DFT results

Q: What does PBEsol give for a neutral N interstitial in Hf2MoN3 (P-6m2) (48-atom cell, from the pure elements)?
A: The energy of formation is 1.9 eV.

Q: What does r2SCAN+rVV10 give for a Ca_{Al}^{×} center (site 3 of 3) in Al4 Ca2 Pd3 Pt1 (P-4m2) (supercell size: 40 atoms, reference: pure elements)?
A: The energy of formation is 1.4 eV.

Q: What does MS-B86bl give for a neutral Fe vacancy (site 2 of 5) in Fe7NiB4 (Amm2) (36-atom cell, from the pure elements) (remark: doubtful: it includes the strain energy of another functional's geometry)?
A: The energy of formation is 2.2 eV.

Q: What does HSE06+D3(BJ) give for a S_{Se}^{×} center in Hf3 S4 Se2 (P31m) (supercell size: 27 atoms, reference: pure elements) (remark: doubtful: it includes the strain energy of another functional's geometry)?
A: The energy of formation is -0.5 eV.

Q: What does PET-MAD-S 1.6 (machine-learned potential) give for a V_{Ta}^{×} center (site 3 of 3) in Mo1 Ta3 (P-1) (supercell size: 32 atoms, chemical potential limit: Ta-rich)?
A: The energy of formation is 3.2 eV.

Task: estimate the r2SCAN result for an Al_{Cu}^{×} center (next to 3 Ag and 9 Cu) in Ag3 Al3 Cu2 (P3m1) (supercell size: 32 atoms, reference: pure elements).
Answer: energy of formation -0.8 eV

Q: What does PBEsol give for a V_{Si}^{×} center (9-fold site) in Ni1 Si4 Zr4 (C2/m) (supercell size: 27 atoms, reference: pure elements)?
A: The energy of formation is 3.3 eV.

Task: estimate the PBEsol result for a neutral Te-on-Se antisite in K2Li2SeTe (P4mm) (48-atom cell, from the pure elements).
Answer: energy of formation 0.4 eV

Q: What does r2SCAN+SOC give for a V_{Ga}^{×} center in Ga1 Hf1 S1 (P4/nmm) (supercell size: 24 atoms, reference: pure elements) (remark: doubtful: it includes the strain energy of another functional's geometry)?
A: The energy of formation is 1.5 eV.

Q: What does r2SCAN give for an O_{i}^{×} center in Hf4 N7 Zr3 (C2/m) (supercell size: 42 atoms, reference: pure elements) (remark: doubtful)?
A: The energy of formation is -1.0 eV.

Task: estimate the PET-OMAD-S (machine-learned potential) result for a neutral La vacancy (next to 12 Cu and 4 La) in La3Cu8Zn (P3m1) (36-atom cell, from the pure elements).
Answer: energy of formation 1.4 eV

Task: estimate the HSE06 result for a neutral Mg vacancy (site 3 of 3) in Mg3YPd4 (P4/mmm) (32-atom cell, from the pure elements) (remark: doubtful: it includes the strain energy of another functional's geometry).
Answer: energy of formation 2.6 eV

Q: What does PBEsol give for a V_{Sr}^{×} center in O6 Sr1 Ta2 (P4/mmm) (supercell size: 36 atoms, reference: pure elements)?
A: The energy of formation is 9.2 eV.

Task: estimate the r2SCAN result for a neutral S interstitial in Pb6SSe4Te (P1) (36-atom cell, from the pure elements).
Answer: energy of formation 0.8 eV

Task: estimate the PBEsol result for a V_{Ga}^{×} center (site 1 of 6) in Al1 As1 Ga3 N3 (Pm) (supercell size: 32 atoms, reference: pure elements).
Answer: energy of formation 1.4 eV

Task: estimate the r2SCAN+SOC result for a neutral H interstitial in ScOsGe (P-62m) (27-atom cell, from the pure elements) (remark: doubtful: it includes the strain energy of another functional's geometry).
Answer: energy of formation 0.3 eV